First-principles data

[PBEsol ΔSCF on r²SCAN+rVV10 geometries] hydroxylated (-111) surface of monoclinic HfO2 with 2.3 terminal and 2.3 bridging OH groups per nm², O atom (in C8H18HfO2; bonded to C and Hf) of the adsorbed product of the step O-H* + O-Hf(OtBu)3* → (O)2Hf(OtBu)2* + tBuOH (earlier: Hf(OtBu)4 binds at O-H and loses OtBu as tBuOH), adsorbed at an areal density of 0.76/nm² (remark: its lab check passed, but had no case like this; the product may have lower forms): O 1s BE (vs. E_vac of the adsorbate-free surface, one-point calibration to experiment) = 536.16 eV, O 1s binding energy shift relative to the substrate peak = 0.81 eV